Simulation summary

According to r2SCAN+rVV10, TiTa2NbS2 [P4mm] has a formation enthalpy of -0.92 eV/atom.

According to r2SCAN+U, Na3Co2O5 [P-1] has a formation enthalpy of -1.43 eV/atom.

At the DFT (r2SCAN) level, Sr5Sm2O8 [P-3m1] shows a formation enthalpy of -3.15 eV/atom.

At the r2SCAN+U level, Mn2PtReF12 [R-3] shows a formation enthalpy of -2.36 eV/atom.

According to r2SCAN+rVV10, Hf5Sn2Te2S10 [C2/m] (no spin) has a formation enthalpy of -1.42 eV/atom.

At the r2SCAN+U level, Sr2FeRuO6 [C2/m] shows a formation enthalpy of -2.29 eV/atom.

At the DFT (r2SCAN) level, double perovskite Cs2InSbBr6 shows a formation enthalpy of -1.29 eV/atom.

At the r2SCAN+rVV10 level, Fe2Ga2S5 [P-3m1] shows a formation enthalpy of -0.65 eV/atom.

At the DFT (PBE) level, PrPd2O4 [I41/a] shows a formation enthalpy of -1.53 eV/atom.

At the DFT (r2SCAN) level, EuTa2O6 [P-31m] shows a formation enthalpy of -3.23 eV/atom.

According to DFT (r2SCAN), U2CoOs [C2] (no spin) has a formation enthalpy of -0.10 eV/atom.

At the DFT (r2SCAN) level, LaPdSn2 [Cmcm] shows a formation enthalpy of -0.85 eV/atom.